formula & system & method & remark & equilibrium charge state over the entire bandgap of amorphous InGaZnO$_4$ [e] \\
\hline
defect complex of an oxygen vacancy and an added hydrogen atom near the a-SiO$_2$/a-InGaZnO$_4$ heterointerface (model 2) & a-InGaZnO$_4$ side of interface 2, d = 6.4 Å & HISS & one site in one model; shallow levels aren't counted; the passivant doesn't stay bonded at the defect; includes a wider rearrangement of the stack & 3 \\